Computed values

With r²SCAN+rVV10, we obtain for magnesium arsenide (Mg3As2) [Fdd2] a bulk modulus of 55 GPa.

Calculations on HfBeB (hafnium beryllium boride) [P-6m2] with r²SCAN+rVV10 yield a bulk modulus of 190 GPa.